First-principles data

compound & space group & theory & volume per atom [Å3/atom] \\
\hline
BiRuTcO6 & P-31c & r2SCAN & 12.9 \\